We ran LDA on a two-dimensional crystal of NbS$_{2}$ScSe$_{2}$ [C2/m] (layer count 2) and found that its electron work function is 6.00 eV.
We ran PBE on $\mathrm{C_{N}}$ in Ca$_{2}$InN [Cmcm] (doped with 12.5% carbon) (remark: doubtful) and found that its near-Fermi-level density of states (DOS, window half-width ≈ 0.4 eV) is 0.398 states/eV per atom.
We ran LDA on the (101) surface of white tin (Sn) (slab thickness = 5.7 Å) and found that its near-Fermi-level density of states (DOS, window half-width ≈ 0.2 eV) is 0.365 states/eV per atom.
We ran PBE on $\mathrm{S_{O}}$ in a sheet of ClH$_{3}$O (substitution level 1/4) (remark: doubtful) and found that its a-axis length is 4.839 Å, its cell length b is 5.523 Å, its separation of the outermost nuclei along the surface normal is 3.409 Å and its areal strain based on area per atom is -10.33 %.